Simulation summary

Within DFT (LDA), the (100) surface of CaGa2SiN4 in I-42m (4.9 Å film) is found to have an EA of 4.87 eV.
The (010) facet of wolframite-type magnesium molybdate (11.4 Å film) was studied in DFT-HSE06, where its EA equals 3.61 eV.
Within MS1, the (010) facet of orthorhombic Sc2BiSbO8 in Cmmm (10.4 Å film) is found to have an EA of 6.32 eV.
Within HISS, the (100) facet of triclinic RaI4 in P-1 (17.4 Å film) is found to have an EA of 3.80 eV.
The (101) facet of tetragonal CaWO4 (calcium tungstate) in I41/a (4.7 Å film) was studied in HISS, where its EA equals 1.60 eV.
The (11-20) facet of trigonal CoAs2O6 in P-31m (9.6 Å film) was studied in DFT-r2SCAN (remark: not the ground state), where its EA equals 5.44 eV.
A 2D form of monoclinic Mo2SSeTe2 in Cm (2 layers) was studied in DFT-r2SCAN (remark: doubtful), where its EA equals 4.06 eV.
A 2D form of monoclinic InGa2TeSe2 in Cm (1 layer) was studied in r²SCAN+D3(BJ) (remark: doubtful), where its EA equals 3.79 eV.
Within DFT-HSE06, the (100) facet of orthorhombic SrMgSn in Pnma (8.1 Å film) is found to have an EA of 4.06 eV.
The (001) surface of Rb2MoO2S2 in C2/c (4.2 Å film) was studied in DFT-PBEsol, where its EA equals 2.92 eV.
A neutral selenium-on-tellurium antisite defect (Se(Te)) in a sheet of Mo2Se3Te (36-atom cell) was studied in HSE12s (remark: doubtful), where its EA equals 4.10 eV.
Within N12, the (010) surface of ScPb2BiO6 in P21/c (11.7 Å film) is found to have an EA of 4.45 eV.
The (001) surface of Ca2MgO3 in Immm (4.9 Å film) was studied in DFT (LDA), where its EA equals 1.99 eV.
The (10-10) facet of hexagonal In3P2As in P63mc (7.3 Å film) was studied in DFT-HSE06, where its EA equals 3.74 eV.
The (010) facet of orthorhombic ScAsTe in Pnma (7.8 Å film) was studied in DFT (LDA), where its EA equals 4.49 eV.
The (100) surface of CaCu2GeS4 in I-42m (5.8 Å film) was studied in DFT-HSE06, where its EA equals 3.43 eV.